Formula & Space group & System & Theory & Remark & Result & measured \\
\hline
ordered NaTa$_{0.5}$Nb$_{0.5}$O$_3$ & Pm, no. 6 & - & r2SCAN & doubtful: it includes the strain energy of another functional's geometry & energy of formation -2.81 eV per atom & - \\
VPb3 & Pm-3n & - & PBEsol & - & net moment 0.78 μB per atom & - \\
B2 TaRu & Pm-3m & - & r²SCAN+SOC & doubtful & mean Fermi velocity 3.079 10⁵ m/s & - \\
BaScGa$_8$ & C2/m, no. 12 & - & PBEsol & - & energy of formation -0.36 eV per atom & - \\
1T-titanium(IV) selenide & P$\bar{3}$m1, no. 164 & under 3 GPa pressure & r²SCAN+D3(BJ) & - & lattice constant a 3.492 Å; lattice constant c 5.788 Å; density 5.591 g/cm³; mean distance to the nearest neighbour 2.527 Å & TiSe2 (hexagonal, P-3m1) at ambient pressure: a = 3.54, c = 6.007 Å, density 5.26 g/cm³ \\
rock salt hafnium mononitride & Fm$\bar{3}$m, no. 225 & under 10 GPa pressure & r2SCAN & - & density of states within about 0.2 eV of the Fermi level 0.289 states/eV per atom; mean Fermi velocity 11.32 10⁵ m/s & - \\
cinnabar-phase mercuric selenide & - & - & PBEsol & - & density of states within about 0.4 eV of the Fermi level 0.387 states/eV per atom & - \\
TlGaBi2 & P-4m2 & - & PBEsol & - & energy of formation 0.06 eV per atom & - \\